When the (112) surface of Ca5Sn2 in Cccm is calculated with r2SCAN, the surface energy per unit area is 0.6 J/m2.